Simulation summary

compound	space group	functional	remark	theoretical onset above band gap [eV]	onset of direct absorption at 10 per μm [eV]	direct absorption at 589 nm [per μm]	efficiency of an ideal solar cell 0.5 μm thick by direct absorption [%]
Bi2K3Te6Y	C2/m, no. 12	r2SCAN+rVV10 shifted to the HSE06 gap	-	0.20	2.54	0.00	11.9
Br6CdKTl	P312, no. 149	r2SCAN+rVV10 shifted to the HSE06 gap	-	0.14	3.20	0.00	7.8
Ba3FeUSe6	R-3c	r2SCAN+rVV10 shifted to the HSE06 gap	-	0.02	2.19	1.5	21.3
AcBeGeH	P3m1, no. 156	r2SCAN shifted to the HSE06 gap	-	0.63	1.65	46	15.5
CrPS3Se	C2/m, no. 12	r2SCAN+rVV10 shifted to the HSE06 gap	-	0.15	2.93	0.00	12.0
FrO6SbTe	Imma, no. 74	r2SCAN shifted to the HSE06 gap	-	0.85	4.59	0.00	1.6
Cs3ErLa2Te6	C2/m, no. 12	r2SCAN+rVV10 shifted to the HSE06 gap	4f levels left out	0.60	2.82	0.00	6.7
Br6MgPu2	C2/m, no. 12	r2SCAN+rVV10 shifted to the HSE06 gap	-	0.02	1.29	15	32.2
Ce2N6Sr3Th	C2/m, no. 12	r2SCAN shifted to the HSE06 gap	-	0.06	2.38	1.6	20.2
Li6N4Os	P42/nmc, no. 137	r2SCAN shifted to the HSE06 gap	-	0.03	1.75	38	29.1
Ca2LaLiSe4	P2/m, no. 10	r2SCAN+rVV10 shifted to the HSE06 gap	-	1.00	3.44	0.00	3.2
BaNiO6Pu	P21/c, no. 14	r2SCAN+U shifted to the HSE06 gap	-	0.12	3.02	0.00	15.7
Al4CdP4Se	R3m, no. 160	r2SCAN shifted to the HSE06 gap	-	0.92	3.75	0.00	2.0
LiPuSe4Sn2	P2/m, no. 10	r2SCAN+rVV10 shifted to the HSE06 gap	-	0.16	1.80	4.0	28.1
Br2NbSSe	P-1, no. 2	r2SCAN+rVV10 shifted to the HSE06 gap	-	0.20	3.41	0.00	12.2
Cs3Pr2ScSe6	C2/m	r2SCAN+rVV10 shifted to the HSE06 gap	4f levels left out	0.60	3.17	0.00	3.6
Ba2O6WY	P42/m, no. 84	r2SCAN+U shifted to the HSE06 gap	-	0.76	1.62	0.23	7.1
Cl2Fe2I6In	P1, no. 1	r2SCAN+U+rVV10 shifted to the HSE06 gap	-	0.26	2.32	5.2	22.2
BaCeCuS3	Cmcm, no. 63	r2SCAN+rVV10 shifted to the HSE06 gap	-	0.85	4.69	0.00	8.2
Ba2O6PtPu	C2/m, no. 12	r2SCAN shifted to the HSE06 gap	-	0.11	1.30	17	29.1
EuCuScSe2S	Cmcm	r2SCAN shifted to the HSE06 gap	-	0.18	1.44	10	27.6
Li2Ni2PtO6	C2/m	r2SCAN+U shifted to the HSE06 gap	-	0.14	2.88	4.2	20.8
CrNi2O24P6V3	P1, no. 1	r2SCAN+U shifted to the HSE06 gap	-	0.01	1.52	1.2	23.6
S5Sm2Zr	Pnma, no. 62	r2SCAN shifted to the HSE06 gap	4f levels left out	0.57	2.99	0.12	11.8
AtBiRaSr	R3m, no. 160	r2SCAN shifted to the HSE06 gap + SOC	-	0.21	1.73	15	20.3
Ce2Cl6K	C2/c, no. 15	r2SCAN+U shifted to the HSE06 gap	-	0.05	1.30	3.0	29.3
Fr2Po4RbTa	I-42m, no. 121	r2SCAN+rVV10 shifted to the HSE06 gap	-	0.02	2.32	6.4	25.6
RbOsCl6	R-3m	r2SCAN+rVV10 shifted to the HSE06 gap	-	0.05	2.34	0.00	17.2
InSe	C2/m	r2SCAN+rVV10 shifted to the HSE06 gap	-	0.06	2.67	3.8	22.6
Ti3AtCl7	Cm	r2SCAN+U+rVV10 shifted to the HSE06 gap	-	0.08	1.29	0.42	23.7
Co3O8Te	P1, no. 1	r2SCAN+U shifted to the HSE06 gap	-	0.13	1.37	2.3	29.3
RbDy2CuSe4	Cmcm	r2SCAN+rVV10 shifted to the HSE06 gap	4f levels left out	0.42	3.41	1.1	12.7